Computed values

crystal & space group & system & theory & remark & minimum eigenvalue of ΔP$_{ij}$ = P$_{ij}$(saddle) − ⟨P$_{ij}$(ground state)⟩, averaged over orientations, P being the elastic dipole tensor (positive for expansion) [eV] & ΔP$_2$ (ΔP$_1$ ≤ ΔP$_2$ ≤ ΔP$_3$), principal values of the saddle-point elastic dipole minus the orientation-averaged ground-state dipole, positive = expansive [eV] & max. principal value of the migration dipole tensor, transition state minus orientational average of the ground state (> 0 for expansion) [eV] \\
\hline
Ru & - & ruthenium-vacancy-assisted migration of ruthenium-site tin, path: the lowest for long-range travel & RPBE & a rival form or path lies close; the same calculation in PBEsol missed its lab check & -1.2 & 6.6 & 11.1 \\
MnP-type NiSi & - & nickel-vacancy-assisted migration of nickel-site platinum, path: the lowest for long-range travel along one line & PBEsol & a rival form or path lies close; not checked against measurements & 1.3 & 3.5 & 6.4 \\
4H-SiC & - & Li$_\text{i}$ migration, path: the lowest for long-range travel within one plane, charge +1 & PBEsol & a rival form or path lies close; not checked against measurements & -2.8 & 4.3 & 5.1 \\
CuAu-type In$_{0.5}$Ga$_{0.5}$As & - & Cl$_\text{i}$ migration, an ordered alloy, path: the lowest for long-range travel within one plane, charge +1 & PBEsol & a rival form or path lies close; not checked against measurements & -6.8 & -2.4 & 8.6 \\
HfO$_2$ & Pca2$_1$, no. 29 & Si$_\text{i}$ migration, path: the lowest for long-range travel along one line, charge 0 & r2SCAN & a rival form or path lies close; not checked against measurements & 6.1 & 13.8 & 22.6 \\
Ta & Im-3m & Ru migration by the vacancy mechanism, path: the lowest for long-range travel, on Ta's site, paired with a vacancy of Ta & PBEsol & this method missed its lab check & 0.7 & 2.8 & 2.8 \\
alpha-Al$_2$O$_3$ & R-3c, no. 167 & S$_\text{i}$ migration, path: the lowest for long-range travel, charge +2 & r2SCAN & a rival form or path lies close; not checked against measurements & -9.7 & -1.5 & 24.8 \\
zinc-blende SiGe & F-43m & Li migration by the interstitial mechanism, an ordered alloy, path: the lowest for long-range travel, charge +1 & PBEsol & a rival form or path lies close; not checked against measurements & -0.5 & 2.5 & 2.5 \\
wurtzite ZnO & P63mc & Mg migration by the interstitial mechanism, path: the lowest for long-range travel within one plane, charge +2 & HSE06 & a rival form or path lies close; not checked against measurements & 0.3 & 1.9 & 3.2 \\
TiN & - & nitrogen-vacancy-assisted migration of nitrogen-site phosphorus, path: the lowest for long-range travel & RPBE & a rival form or path lies close; not checked against measurements & 5.4 & 8.3 & 20.9 \\
AlN & - & aluminum-vacancy-assisted migration of aluminum-site germanium, path: the lowest for long-range travel within one plane, charge -2 & HSE06 & a rival form or path lies close; not checked against measurements & -12.9 & 0.2 & 5.8 \\
BN & F-43m & H migration by the interstitial mechanism, path: the lowest for long-range travel, charge +1 & HSE06 & not checked against measurements & -6.9 & -3.7 & -1.4 \\
Ge & - & Hf$_\text{i}$ migration, path: the lowest for long-range travel, charge +2 & PBEsol & the same calculation in r2SCAN missed its lab check & 4.8 & 5.4 & 5.4 \\
zircon-type ZrSiO$_4$ & - & Na$_\text{i}$ migration, path: the lowest for long-range travel along one line, charge +1 & r2SCAN & not checked against measurements & -1.4 & 1.1 & 2.0 \\
theta-TaN & P-6m2, no. 187 & tantalum-vacancy-assisted migration of tantalum-site zinc, path: the lowest for long-range travel within one plane & PBEsol & a doubtful electronic state; not checked against measurements & 1.4 & 3.3 & 14.4 \\
hafnon (HfSiO$_4$) & - & oxygen-vacancy-assisted migration of oxygen-site chlorine, path: the lowest for long-range travel, charge +3 & PBEsol & a rival form or path lies close; not checked against measurements & -10.4 & 7.2 & 15.5 \\